Calculated properties

InNi2Sc (Fm-3m, #225)
functional: DFT-PBEsol
theoretical band gap: 0.00 eV

gamma-In2S3 (P-3m1), -2% biaxial strain in the (0001) plane
functional: DFT-PBEsol
theoretical band gap: 0.47 eV
observed: In2S3 (γ, P-3m1): optical gap = 1.44 eV (300 K, Sb-doped, absorption)